DFT results

Compound  Space group  Functional  Result
MgBe2Te3 (0 1 0)  Cc  r2SCAN+rVV10  γ_surf 0.52 J/m^2
SrBiO2Cl  Cmcm  r2SCAN+rVV10  ρ 6.18 g/cm³; formation energy ΔE_cp relative to the most competing phases -56 meV/atom; cohesive energy per atom 4.60 eV/atom